DFT results

transition-state theory on optB88-vdW//r2SCAN+rVV10 (no better than guessing on published processes) gives the initial uptake of MoCl5 after the inhibitor methanesulfonic acid (100 Pa; a layer with a one-molecule gap in each cell wherever it stays) on clean Mo(110) vs. a-Si3N4, σ(NH2) = 4.3 nm⁻², σ(NH) = 4.3 nm⁻² (precursor supplied at 10 Pa) (remark: r2SCAN+rVV10 missed its lab check on sticking probabilities; first steps on ideal surfaces, not a film's selectivity; one patch of a glass that a learned potential made; the limits are for a further step that takes 1 s or no time; the slab has a lower form; this approach missed its lab check on selectivity; uptake on Mo(110) is rough; uptake on Si3N4 is rough) a lower limit of log10 of the uptake rate on Mo(110) over that on Si3N4 (550 °C) of -5.2 and a upper limit of log10 of the uptake rate on Mo(110) over that on Si3N4 (550 °C) of 3.8.